First-principles data

Within LAK on r2SCAN geometries, an O atom (bonded to 1 In, 1 Ga and 2 Zn; 3.13 Å from the defect) at an O vacancy holding two H (charge +2; as one H on metal and a hydroxyl; the missing O was bonded to 1 In and 2 Ga; nearest metals Ga at 1.8 Å, In at 2.2 Å, Ga at 2.5 Å, Ga at 3.4 Å and Ga at 3.8 Å) in amorphous In-Ga-Zn oxide (In:Ga:Zn = 2:3:1) (remark: such values missed their lab check; a learned potential made the glass; the sign means little, as η is near 1) is found to have a ¹⁷O quadrupole coupling constant (C_Q) of -2.09 MHz.

Within r2SCAN molecular dynamics, one impact of a neutral 25 eV Ar atom on (101)-oriented α-cristobalite SiO₂ with surface fluorine at an areal density of 4.9 × 10¹⁴ cm⁻² (incident along the normal, aimed at a point 0.1 Å from the highest Si atom, on a line that passes 0.72 Å from F 1.3 Å above the top and 0.10 Å from Si 0.1 Å below the top, slab at 0 K, depths below the host's highest atom, negative above it) (remark: one trajectory, not a mean) is found to have an instantaneous depth of the bombarding particle 1.2 fs into the trajectory of -4.47 angstrom, an instantaneous depth of the bombarding particle 7.1 fs into the trajectory of -3.82 angstrom, an instantaneous depth of the bombarding particle 13 fs into the trajectory of -3.18 angstrom, an instantaneous depth of the bombarding particle 20.4 fs into the trajectory of -2.48 angstrom, an instantaneous depth of the bombarding particle 30.8 fs into the trajectory of -1.86 angstrom and an instantaneous depth of the bombarding particle 44.4 fs into the trajectory of -1.37 angstrom.